Calculated properties

Co2Ir (P-6m2) by r2SCAN (remark: not the ground state) => calculated band gap 0.00 eV